Computed values

Q: What does r²SCAN+rVV10 give for the reaction OH* + BuPO3H2 → O2P(OH)Bu* + H2O (BuPO3H2 = butylphosphonic acid) on amorphous Ta2O5 with 4.7 OH per nm² (1.27 nm² cell) (remark: this method missed its lab check on barriers; a higher saddle may lie on the way; a lower path may exist; one patch of a glass that a learned potential made; the slab has a lower form)?
A: The reaction barrier from the adsorbed state is 0.10 eV and the transition-state energy referenced to the reactants at infinite separation is -2.18 eV.

Task: estimate the r²SCAN on r²SCAN+rVV10 geometries result for a C atom (in C5H5; bonded to H and 2 C, and to Ru of the surface; C-C 1.42 to 1.46 Å, C-surface Ru 2.40 Å; one of 2 alike) of the adsorbed product of the step RuCp2 → Ru(C5H5)* + C5H5* on Ru(0001) surface with a 1/4 ML p(2×2) oxygen adlayer in hcp hollow sites (coverage 0.99 per nm²) (remark: the product may have lower forms).
Answer: atoms-in-molecules (AIM) charge on C in the ground state -0.16 e, QTAIM charge of C in the presence of the core hole, including the hole's charge -1.21 e and adsorbate Bader electron gain in the core-hole state (overstates charge transfer) 0.83

Task: estimate the DFT-r2SCAN result for Si (Fd-3m) with Te on 3.12% of the Si sites (1.5×10²¹ cm⁻³) (periodic array of neutral dopants, at the undoped r2SCAN lattice, site symmetry -43m) (remark: not checked against measurements).
Answer: average bond length around Te 2.652 Å, Te offset from the regular lattice position 0.00 Å and average distance from the original host atom to its nearest neighbors before substitution 2.357 Å

Task: estimate the r²SCAN+rVV10 result for an N atom (bonded to 2 C and Hf) of intact adsorbed Hf(NEtMe)4 on surface-hydroxylated m-HfO₂(1̄11) (2.3 OH_t and 2.3 OH_br per nm²) (coverage 0.76 per nm²).
Answer: d_N-C 1.46 Å, d_N-Hf 2.11 Å and height above the topmost non-hydrogen atom of the adsorbate-free surface 3.2 Å

Q: What does r²SCAN+rVV10 give for one Ar atom on free-standing graphene with a divacancy whose 4 rim atoms are replaced by N (at the transition state for passing through)?
A: The d⊥ from the sheet midplane is 0.00 Å, the lateral distance from the defect center is 0.00 Å, the partial charge on Ar (Bader) is 0.11 e, the minimum interatomic distance d_min between guest argon and the sheet's nitrogen is 2.29 Å, the average in-plane displacement of the opening's nearest atoms away from the guest is 0.17 Å and the maximum displacement magnitude u_max among sheet atoms is 0.81 Å.

Task: estimate the PBE0-D3(BJ)//ωB97X-D3(BJ) result for the gas-phase dissociative electron attachment e⁻ + SiCl3(OSiMe3) → SiCl3⁻ + OSiMe3 (remark: not checked against measurements).
Answer: thermochemical reaction threshold ΔE(0 K) 2.83 eV

Q: What does rev-vdW-DF2 give for (bis(trimethylsilyl)amido)diethylindium adsorbed on bare Cu(111) (coverage 0.67 per nm², intact)?
A: The closest bonding distance of adsorbate In to surface Cu is 2.79 Å.

Q: What does transition-state theory on HSE06-D3(BJ)//r²SCAN+rVV10 give for dichlorobis(cyclopentadienyl)hafnium adsorbed on amorphous SiO2 with 4.1 OH per nm² (1.45 nm² cell, gas at 10 Pa) (remark: not checked against measurements; one patch of a glass that a learned potential made; the reference surface relaxed to a lower form; the slab has a lower form)?
A: The log₁₀ of the equilibrium fractional surface coverage of the undissociated molecule at 250 °C, reactions excluded is -0.8.